Simulation summary

Task: estimate the r²SCAN result for cesium uranyl chloride in C2/m (+2.25% biaxial strain in the (001) plane).
Answer: static relative permittivity 6.4

Task: estimate the LDA result for Ga₃PNSb in P3m1.
Answer: enthalpy of formation -0.09 eV atom⁻¹

Q: What does PET-OMat-S (machine-learned potential) give for HfPdMn in I4mm (remark: not the ground state)?
A: The Hill-averaged shear modulus G_H is 44.66 GPa, the Hill Young's modulus E_H is 118.4 GPa, the stiffness matrix element C11 is 148.8 GPa, the stiffness matrix element C12 is 107.7 GPa, the stiffness matrix element C13 is 93.18 GPa and the stiffness matrix element C33 is 135.7 GPa.

Task: estimate the SevenNet-l3i5 (machine-learned potential) result for Pt₄AuZn₃ in I4/mmm.
Answer: wavenumber of the lowest-lying optical phonon at the Brillouin zone centre (negative if imaginary) 60.54 cm⁻¹

Q: What does SevenNet-0 (machine-learned potential) give for Sc₂TaVO₈ in Amm2?
A: The wavenumber of the lowest-lying optical phonon at the Brillouin zone centre (negative if imaginary) is 101.5 cm⁻¹.

Task: estimate the SevenNet-l3i5 (machine-learned potential) result for Mo₂WGa₃O₁₂ in C2/m.
Answer: Hill-averaged shear modulus G_H 75.89 GPa, Hill Young's modulus E_H 199.4 GPa, VRH Poisson's ratio 0.314, aggregate compressional wave velocity V_P 6.590 km s⁻¹, transverse sound velocity v_t of the polycrystalline aggregate 3.432 km s⁻¹ and θ_D from elastic constants 512.2 K

Q: What does RPA@r2SCAN give for MgSiB₄ in P6/mmm?
A: The enthalpy of formation is 0.20 eV atom⁻¹.

Q: What does r²SCAN give for Rb₄NaInLi₂Te₄ in I4̄2m?
A: The wavenumber of the lowest-lying optical phonon at the Brillouin zone centre (negative if imaginary) is 12.25 cm⁻¹.

Q: What does B1WC give for CuAg₃Zn₂Si₂S₈ in P1 (-1% uniaxial strain along [010])?
A: The calculated smallest direct gap is 2.438 eV.

Task: estimate the BEEF-vdW result for HfTa2Pt2S10 in C2/m.
Answer: DOS within ~0.4 eV of E_F 0.300 states/eV per atom

Task: estimate the PBEsol result for MnAu₄Cd₃ in I4/mmm (on the lattice of MnAu4Zn3).
Answer: total magnetic moment per atom 0.48 Bohr magnetons per atom

Q: What does HSE06 give for RuN₄ in P1̄?
A: The atomic volume is 8.4 A^3/atom.

Q: What does PET-OMat-S (machine-learned potential) give for hcp magnesium in P6₃/mmc (+2% biaxial strain in the (0001) plane)?
A: The total energy per atom referenced to zero strain is 3.563 meV per atom and the average in-plane stress (tensile positive) is 1.208 GPa.

Task: estimate the PBEsol+DMFT result for AuNiS₂ in C2/c.
Answer: largest paramagnetic-state d-shell local moment at long times 0.328 μ_B, max. d-shell μ_inst 1.140 μ_B and quasiparticle mass renormalisation 1.565

Q: What does TASK give for Sr2CrTaO6 in P4/mbm (spins alternating (100) planes)?
A: The maximum local spin moment is 2.941 μ_B.

Q: What does r²SCAN give for FeIr₄Ni₄ in I4/mmm?
A: The DOS within ~0.2 eV of E_F is 0.970 states/eV per atom, the spin polarization near E_F is -0.27 % and the maximum local spin moment is 2.905 μ_B.

Task: estimate the r2SCANh result for HfCrRuAl in F4̄3m (+2.4% biaxial strain in the (111) plane, other dimensions held).
Answer: calculated E_gap 0.41 eV

Q: What does HSE06 give for Pb2CoWO6 in Fm-3m?
A: The calculated E_gap is 0.00 eV.

Task: estimate the LDA result for HgSnSe in P3m1.
Answer: wavenumber of the lowest-lying optical phonon at the Brillouin zone centre (negative if imaginary) 84.28 cm⁻¹

Task: estimate the HSE06 result for LiIBr₂ in R3̄m.
Answer: electron band mass 0.36 mₑ

Task: estimate the PET-OMat-S (machine-learned potential) result for cobalt phosphosulfide in Pmn2₁.
Answer: atomic volume 13.6 A^3/atom

Q: What does PET-OMat-S (machine-learned potential) give for CrNi in P4/mmm?
A: The enthalpy of formation is 0.04 eV atom⁻¹.

Task: estimate the PBEsol result for Ag₃HfF₇ in Cm (-2.4% uniaxial strain along [100]).
Answer: calculated E_gap 1.36 eV

Task: estimate the SevenNet-l3i5 (machine-learned potential) result for Sn₆Ge₅Si in P3m1 (-0.8% biaxial strain in the (0001) plane).
Answer: total energy per atom referenced to zero strain 0.827 meV per atom and average in-plane stress (tensile positive) -0.558 GPa

Task: estimate the SCAN+rVV10 result for iron antimonate in I4₁md (remark: doubtful: a missing or small moment may come from starting with too little spin, or none).
Answer: maximum local spin moment 2.814 μ_B

Q: What does SCAN give for RbClF₆ in R3̄m (remark: doubtful: it includes the strain energy of another functional's geometry)?
A: The enthalpy of formation is -1.31 eV atom⁻¹.

Q: What does rigid-ion Morse (force field) give for rock-salt barium oxide in Fm3̄m?
A: The atomic volume is 20.8 A^3/atom.

Task: estimate the HSE12s result for Mg₈Pt₄Pd₂LiZn in P2/m.
Answer: calculated E_gap 0.00 eV

Task: estimate the PBEsol result for Pt10NiPd in P2/m.
Answer: total magnetic moment per atom 0.05 Bohr magnetons per atom

Task: estimate the HSE06 result for NbVO₄ in Pmn2₁.
Answer: total magnetic moment per atom 0.33 Bohr magnetons per atom

Q: What does r2SCAN+rVV10 give for carbon dioxide in Cmce?
A: The electron band mass is 0.71 mₑ.

Task: estimate the PET-MAD-S 1.6 (machine-learned potential) result for tantalum phosphide in Cmcm.
Answer: atomic volume 15.0 A^3/atom